Calculations on F<sub>5</sub>KORb<sub>2</sub>V (I4mm, No. 107) with WC yield a highest spin magnetic moment among all atomic sites of 0.700 μB.
Calculations on a Sb<sub>Zr</sub> center (12-fold site) in Te<sub>4</sub>Zr<sub>5</sub> (I4/m, No. 87) (substituted fraction x = 1/15) with DFT-r2SCAN yield a density of states within about 0.4 eV of the Fermi energy of 0.556 states/eV per atom.